compound & space group & method & energy of formation [eV per atom] \\
\hline
LaPd2In3 & P6/mmm & DFT-r2SCAN & -0.7 \\